Task: estimate the DFT (r2SCAN) result for an In atom (bonded to 5 O at 2.05 to 2.19 Å) in low-density a-InGaZnO4 (ρ = 5.24 g/cm³) (defect-free, melt-quenched sample 4) (remark: such values missed their lab check, which had only other elements; a learned potential made the glass).
Answer: indium-115 quadrupolar coupling C_Q 167 MHz and η (EFG) 0.88